{"formula": "KH₄C₂PO₆", "sg": "P2₁, #4", "xc": "hybrid DFT (HSE06)", "optical permittivity ε_opt": 2.26, "refractive index": 1.50, "birefringence Δn": 0.057, "below-gap reflectance": 0.040, "electronic polarizability [Å³ per formula unit]": 10.8}
{"formula": "BaZnGe", "sg": "P6₃/mmc, #194", "xc": "DFT (r2SCAN)", "Fermi velocity vF (rms) [×10⁶ m/s]": 0.47, "total density of states at EF (spin up + spin down) [per eV per atom]": 0.17, "electron-phonon interaction constant λel-ph": 0.19, "transport e-ph coupling strength (λtr)": 0.21, "λtr-weighted median phonon energy [meV]": 12, "median phonon energy weighted by contribution to the resistivity at 77 K [meV]": 10}
{"formula": "KNdTe2", "sg": "R-3m", "xc": "r2SCAN+rVV10", "rms atomic displacement of potassium per Cartesian direction at 298 K [Å]": 0.141, "rms atomic displacement of neodymium per Cartesian direction at 298 K [Å]": 0.109, "rms atomic displacement of tellurium per Cartesian direction at 298 K [Å]": 0.109}
{"formula": "Mn₃TiS₆", "sg": "R3, #146", "xc": "DFT (r2SCAN)", "mean phonon frequency [cm⁻¹]": 200, "θD (from mean phonon frequency) [K]": 384, "maximum phonon gap width Δω_max [cm⁻¹]": 0, "vibrational zero-point energy [meV atom⁻¹]": 37.3, "constant-volume specific heat (Cv, 298 K) [J g⁻¹ K⁻¹]": 0.565}
{"formula": "Mg₃CdO₄", "sg": "Cmmm, #65", "xc": "hybrid DFT (HSE06)", "optical permittivity ε_opt": 3.45, "refractive index": 1.86, "birefringence Δn": 0.010, "below-gap reflectance": 0.090, "electronic polarizability [Å³ per formula unit]": 8.89}
{"formula": "Ti₂FeNiSb₂", "sg": "R3m, #160", "xc": "DFT (r2SCAN)", "maximum squared thickness-shear coupling factor [%]": 9.1, "maximum effective transverse piezoelectric coefficient e31,f [C m⁻²]": 1.85, "largest piezoelectric energy harvesting (PEH) figure of merit [GPa]": 11.7}
{"formula": "Sr₂Bi₃", "sg": "Pnna, #52", "case": "p-type carriers", "xc": "HSE06 + SOC", "Seebeck coefficient at 900 K and a carrier concentration of 1e+18 cm⁻³ [μV/K]": -14, "Seebeck coefficient at 900 K and a carrier concentration of 1e+19 cm⁻³ [μV/K]": -14, "Seebeck coefficient at 900 K and a carrier concentration of 1e+20 cm⁻³ [μV/K]": -14, "Seebeck coefficient at 900 K and a carrier concentration of 1e+21 cm⁻³ [μV/K]": -16}
{"formula": "AgGa₂AsSe₂", "sg": "I-4m2, #119", "xc": "HSE06 + SOC", "600 K intrinsic carrier concentration [cm^-3]": 3e+15, "900 K intrinsic carrier concentration [cm^-3]": 1.1e+17}